First-principles data

* ZrMnPd6 [P4/mmm]: OFR2 total magnetic moment per atom 0.54 μB per atom